First-principles data

When tetragonal Fe6PdNi intermetallic (P4/mmm, no. 123) is calculated with PET-OMat-S (machine-learned potential), the volume is 12.2 Å³ per atom.

When monoclinic LuInO2Se (P2/m, no. 10) (pressure: 10 GPa) is calculated with DFT-PBEsol, the volume is 16.1 Å³ per atom.